Simulation summary

Formula  System  Method  Remark  Result
bare (111)-oriented aluminum surface  Zr atom (bonded to 4 N, and to 2 Al of the surface) of intact adsorbed Zr(NMe2)4, coverage 0.91 per nm²  r2SCAN+rVV10  -  minimum bond distance r_min(Zr–N) 2.05 Å; longest Zr-N bond distance 2.39 Å; shortest Zr–Al_surf bond distance 3.11 Å; longest Zr–Al bond length to the surface 3.14 Å; height along the surface normal, measured from the adsorbate-free slab's topmost heavy atom 2.9 Å
clean (100) surface of silicon with p(2×2) ordering of buckled dimers  Zr atom (bonded to 4 N, and to 2 Si of the surface) of intact adsorbed Zr(NEtMe)4, coverage 0.42 per nm²  r2SCAN+rVV10  partly dissociated, with a bond stretched by over 18%  minimum bond distance r_min(Zr–N) 2.06 Å; longest Zr-N bond distance 2.44 Å; shortest Zr–Si_surf bond distance 2.97 Å; longest Zr–Si bond length to the surface 3.21 Å; height along the surface normal, measured from the adsorbate-free slab's topmost heavy atom 2.0 Å